threefold-coordinated N with a dangling bond (bonded to two Ga and one Al) near Si$_{3}$N$_{4}$/Al$_{0.25}$Ga$_{0.75}$N interfaces on polar Al$_{0.25}$Ga$_{0.75}$N faces, 1.0 Å into the Al0.25Ga0.75N from interface 2, the N face, (000-1), of Al0.25Ga0.75N against Si3N4, total charge 0, reaction: N-H + H′2 → N-H′ + HH′ by RPBE (remark: one path at one site in one model; an end point may not be fully relaxed; not checked against measurements) => energy of the initial state relative to the neutral passivated site alone and H2 in the gas 1.22 eV
N DB with three Ga back bonds near the Al$_{2}$O$_{3}$/(0001) Al$_{0.25}$Ga$_{0.75}$N interface, 1.0 Å into the Al0.25Ga0.75N from interface 2, the N face, (000-1), of Al0.25Ga0.75N against Al2O3, total charge 0, reaction: N-H + H′2 → N-H′ + HH′ by RPBE (remark: one path at one site in one model; not checked against measurements) => energy of the initial state relative to the neutral passivated site alone and H2 in the gas 1.37 eV, energy of the transition state relative to the neutral passivated site alone and H2 in the gas 3.23 eV, energy of the final state relative to the neutral passivated site alone and H2 in the gas 1.37 eV
near-interface Si dangling bond with three N back-bonds at Si$_{3}$N$_{4}$ on both polar faces of GaN, 5.1 Å into the amorphous Si3N4 from interface 2, the N face, (000-1), of GaN against Si3N4, total charge 0, reaction: Si-H + H′2 → Si-H′ + HH′ by DFT-HSE06 (remark: one path at one site in one model; not checked against measurements) => energy of the initial state relative to the neutral passivated site alone and H2 in the gas 0.51 eV, energy of the final state relative to the neutral passivated site alone and H2 in the gas 0.51 eV
SiO2 on Si0.75Ge0.25(001) strained to Si, Si dangling bond (backed by two Si and one Ge, a model of the Pb1 centre) near the interface, 1.0 Å into the Si0.75Ge0.25 from interface 1, total charge 0, reaction: Si-H + H′2 → Si-H′ + HH′ by r2SCAN+rVV10 (remark: one path at one site in one model; the same calculation in HSE06 missed its lab check) => energy of the initial state relative to the neutral passivated site alone and H2 in the gas 0.02 eV, energy of the transition state relative to the neutral passivated site alone and H2 in the gas 2.54 eV, energy of the final state relative to the neutral passivated site alone and H2 in the gas -0.12 eV
SiO$_{2}$ layer on Si(001), Si dangling bond (backed by three Si, a model of the Pb1 centre) near the interface, 0.6 Å into the Si from interface 2, total charge 0, reaction: Si-H + H′2 → Si-H′ + HH′ by DFT-HSE06 (remark: one path at one site in one model; this method missed its lab check) => energy of the initial state relative to the neutral passivated site alone and H2 in the gas 0.40 eV, energy of the transition state relative to the neutral passivated site alone and H2 in the gas 2.93 eV, energy of the final state relative to the neutral passivated site alone and H2 in the gas 0.22 eV
a Si dangling bond (backed by two Si and one O) near the interface of HfO2 on Si(001), 0.6 Å into the Si from interface 2, the lower (001) face of Si against HfO2, total charge 0, reaction: Si-H + H′2 → Si-H′ + HH′ by DFT-HSE06 (remark: one path at one site in one model; the reactants have a lower arrangement; this method missed its lab check) => energy of the initial state relative to the neutral passivated site alone and H2 in the gas 0.51 eV
near-interface C dangling bond with three Si neighbours in SiO$_{2}$ on the polar 4H-SiC surfaces, 0.8 Å into the 4H-SiC from interface 2, the C face, (000-1), of 4H-SiC against SiO2, total charge 0, reaction: C-H + H′2 → C-H′ + HH′ by r2SCAN+rVV10 (remark: one path at one site in one model; the same calculation in HSE06 missed its lab check) => energy of the initial state relative to the neutral passivated site alone and H2 in the gas -0.05 eV, energy of the transition state relative to the neutral passivated site alone and H2 in the gas 3.51 eV, energy of the final state relative to the neutral passivated site alone and H2 in the gas -0.05 eV
Ge dangling bond with three Ge back-bonds in the near-interface region of Ge(001) covered by GeO$_{2}$, 0.9 Å into the Ge from interface 1, total charge 0, reaction: Ge-H + H′2 → Ge-H′ + HH′ by HISS (remark: one path at one site in one model; not checked against measurements) => energy of the initial state relative to the neutral passivated site alone and H2 in the gas 0.19 eV, energy of the transition state relative to the neutral passivated site alone and H2 in the gas 3.32 eV, energy of the final state relative to the neutral passivated site alone and H2 in the gas 0.15 eV